First-principles data

formula & space group & theory & hole mass (harmonic mean over directions) [m_e] \\
\hline
InAlSc$_2$O$_6$ & R3, #146 & LAK & 1.696 \\